DFT results

Task: estimate the r2SCAN+rVV10 result for a slab model of the orthorhombic Pca21 HfO$_{2}$ (110) surface (free-standing, 8 cation layers) (polar axis [001], 3 added O (peroxo) per side per 36 Å² cell) (remark: not checked against measurements).
Answer: expansion (+) or contraction (−) of the 1–2 cation layer spacing relative to bulk (numbering starts at the face with the higher vacuum level) 2.3 %, expansion (+) or contraction (−) of the 2–3 cation layer spacing relative to bulk (numbering starts at the face with the higher vacuum level) -1.0 %, expansion (+) or contraction (−) of the 3–4 cation layer spacing relative to bulk (numbering starts at the face with the higher vacuum level) 1.8 %, expansion (+) or contraction (−) of the 4–5 cation layer spacing relative to bulk (numbering starts at the face with the higher vacuum level) -0.8 %, expansion (+) or contraction (−) of the 5–6 cation layer spacing relative to bulk (numbering starts at the face with the higher vacuum level) 0.5 % and expansion (+) or contraction (−) of the 6–7 cation layer spacing relative to bulk (numbering starts at the face with the higher vacuum level) -0.2 %

Q: What does r²SCAN give for an O atom (bonded to 3 Ga; 3.02 Å from the defect) at interstitial H (charge -1; as a hydroxyl; nearest metals In at 2.5 Å, In at 2.7 Å, Ga at 2.9 Å, In at 3.0 Å and Ga at 3.0 Å) in amorphous InGaZnO$_{4}$ with a low mass density of 5.53 g cm⁻³ (remark: such values missed their lab check; a learned potential made the glass; it may ionize in a larger cell; metals trap two of the electrons, and in HSE06 such forms are almost never as stable as charge +1)?
A: The nuclear quadrupole coupling constant C_Q of ¹⁷O is 5.05 MHz and the EFG tensor asymmetry is 0.61.

Q: What does optB88-vdW//r2SCAN+rVV10 give for the reaction O-H* + Ru(tmm)(CO)3 → O-Ru(CO)3(tmm·H)* (Ru(tmm)(CO)3 = tricarbonyl(trimethylenemethane)ruthenium) at a full inhibitor layer of tris(dimethylamino)(methyl)silane (bound by SiMe(NMe2)3 + H* → SiC5H15N2* + C2H7N; 0.7 per nm²) on methylated amorphous SiO$_{2}$ with 2.8 × 10¹⁴ Si-CH$_{3}$/cm² and 1.4 × 10¹⁴ OH/cm² (SiOCH model) (1.45 nm² supercell) (remark: not checked against measurements; one patch of a glass that a learned potential made; the slab may have a lower form)?
A: The ΔE‡ relative to the separated reactants is 0.99 eV, the energy barrier with respect to the adsorbed state is 1.76 eV, the change in transition-state energy on inhibition, inhibited minus uninhibited, most favourable site on each surface is 0.76 eV and the adsorbed-product state energy with respect to the isolated reactants is 0.09 eV.

Task: estimate the r²SCAN result for the asymmetric 8.2° tilt grain boundary about [0001], (1 -2 1 0)/(3 -8 5 0) in hcp Ru (remark: not checked against measurements; a lower structure may exist).
Answer: grain boundary energy 1.46 J/m²